Computed values

We ran PET-OMAD-S (machine-learned potential) on CaMgAu₂(112̄0) surface [R3̄m] (film 11.6 angstroms in thickness) and found that its surface energy is 0.83 J/m2.